According to DFT (r2SCAN), antifluorite Li2O has a net moment of 0.00 μB per atom.

According to r2SCAN+rVV10, LiBiCdCl6 [P312] has a net moment of 0.00 μB per atom.

According to DFT-PBE, CeTh3 [Pm-3m] has a net moment of 0.00 μB per atom.

At the DFT-PBE level, Pt2Be [I4/mmm] shows a net moment of 0.00 μB per atom.

According to DFT (r2SCAN), BaLaPt2Si2 [P2_1] has a net moment of 0.00 μB per atom.

At the r2SCAN+rVV10 level, Sc2Pt2Hg [P4mm] shows a net moment of 0.00 μB per atom.

According to DFT (r2SCAN), BaCeN2 [P4/nmm] has a net moment of 0.00 μB per atom.

According to DFT (r2SCAN), CsScMo2O8 [P-3m1] has a net moment of 0.00 μB per atom.

At the r2SCAN+rVV10 level, LiTl2CoCl6 [Fm-3m] shows a net moment of 0.00 μB per atom.

At the DFT (r2SCAN) level, CdZn25OS25 [R3] shows a net moment of 0.00 μB per atom.

According to DFT-PBE, Na2ThP2 [P-3m1] has a net moment of 0.00 μB per atom.

At the DFT (r2SCAN) level, RbBiGaF7 [P-1] shows a net moment of 0.00 μB per atom.